{"formula": "δ-Cr(111)", "case": "5.5 Å thin film", "measured": "Cr (bcc, Im-3m): work function 4.6 eV", "xc": "HSE06", "electron work function [eV]": 3.68}
{"formula": "MgYNi2Ga2", "sg": "P-3m1, #164", "xc": "r2SCAN", "formation enthalpy [eV/atom]": -0.53}
{"formula": "Pb5SnTe6", "sg": "C2/m, #12", "xc": "PET-OMat-S (machine-learned potential)", "bulk modulus K [GPa]": 37}
{"formula": "Pd8AuSn2", "sg": "C2/m, #12", "xc": "r2SCAN", "volume [Å^3/atom]": 16.1}
{"formula": "Ru2NiCuAl2", "sg": "P4mm, #99", "case": "point defect V(Al)× (14-fold site), simulation box of 24 atoms", "xc": "BEEF-vdW", "density of states within about 0.4 eV of the Fermi energy [states/eV per atom]": 1.008}
{"formula": "ZrTi5C6(010)", "sg": "C2/m, #12", "case": "13.9 Å thin film", "xc": "HSE06", "computed energy band gap [eV]": 0.00}
{"formula": "Ti2FeIr", "sg": "Fm-3m", "case": "neutral Ti-on-Fe antisite, 32-atom cell", "xc": "BEEF-vdW", "density of states within about 0.4 eV of the Fermi energy [states/eV per atom]": 0.761, "spin polarisation in the vicinity of the Fermi level [%]": 23.85, "total spin moment per cell [μ_B]": 4.754, "maximum spin magnetic moment on a single atom [μ_B]": 1.270}
{"formula": "Tl4InBr5(100)", "sg": "I4/m, #87", "case": "15.5 Å thin film", "xc": "HSE06", "E_vac − E_CBM [eV]": 2.84}
{"formula": "YRuZn2", "sg": "I4/mmm, #139", "xc": "PBEsol", "Debye characteristic temperature from elastic data [K]": 272.1}
{"formula": "Nb2W6Mo3(110)", "sg": "C2/m, #12", "case": "4.4 Å thin film", "xc": "PBEsol", "density of states within about 0.2 eV of the Fermi energy [states/eV per atom]": 1.041}
{"formula": "Ca2Au8Sn", "sg": "P-1, #2", "case": "point defect Ca(i)×, supercell size: 33 atoms, reference: pure elements", "xc": "MACE-MPA-0 (machine-learned potential)", "remark": "doubtful: the cell, or its vacuum, may be too small for this result", "formation energy [eV]": -1.24}
{"formula": "ZrPtGa2", "sg": "Pnma, #62", "xc": "r2SCAN", "length of lattice vector a [Å]": 6.622, "unit-cell edge length b [Å]": 4.082, "lattice parameter c [Å]": 9.904}